First-principles data

DFT-PBE gives CuZr [Pm-3m] (-0.5% uniaxial strain along [110]) a calculated bandgap energy of 0.00 eV. revPBE gives W2S3Te [P3m1] (-1.2% uniaxial strain along [1-100]) a calculated bandgap energy of 0.60 eV.